Task: estimate the DD-PBE0 on HSE06 geometries result for Mn on Ga's site next to interstitial Li in wurtzite GaN in P63mc (charge +1, spin 2, about C1 symmetry, nucleus: Mn with 4 N at 1.91 to 2.13 Å and 1 Li at 2.35 Å, part of the defect and with the most spin) (remark: not checked against measurements).
Answer: nuclear quadrupole coupling constant of ⁵⁵Mn -49.6 MHz